With r²SCAN, we obtain for CaCu5In in R-3m a field gradient Vzz (In) of -3.49 ×10²¹ V/m², a field gradient's asymmetry (In) of 0.00, a quadrupole coupling size (In) of 65.1 MHz and a highest NQR line (In) of 10.8 MHz. Calculations on SrPdAgGe2 in I-4m2 with r²SCAN yield a field gradient Vzz (Sr) of 0.11 ×10²¹ V/m², a field gradient's asymmetry (Sr) of 0.00, a quadrupole coupling size (Sr) of 0.834 MHz, a highest NQR line (Sr) of 0.139 MHz, a field gradient Vzz (Pd) of 2.27 ×10²¹ V/m² and a field gradient's asymmetry (Pd) of 0.00. With r2SCAN+U+rVV10, we obtain for V2SnBr6 in C2/m a field gradient Vzz (Sn) of 3.65 ×10²¹ V/m², a field gradient's asymmetry (Sn) of 0.85, a field gradient Vzz (V) of 0.50 ×10²¹ V/m², a field gradient's asymmetry (V) of 0.85, a quadrupole coupling size (V) of 0.626 MHz and a highest NQR line (V) of 0.124 MHz. With r2SCAN+rVV10, we obtain for PbTcO4Br in C2/m a field gradient Vzz (Br) of -14.4 ×10²¹ V/m², a field gradient's asymmetry (Br) of 0.67, a quadrupole coupling size (Br) of 108 MHz and a highest NQR line (Br) of 57.7 MHz.